Calculated properties

IGZO [No. 160], Fe substituting for In, ordered model, charge +1, 4 unpaired electrons
functional: GGA-PBEsol
remark: its small supercell probably lowers the symmetry
smallest eigenvalue of the on-site force-constant matrix of Fe: 8.7 eV/Å²
on-site IFC of Fe (intermediate axis): 18.3 eV/Å²
Fe self-force constant along the stiffest principal axis: 21.2 eV/Å²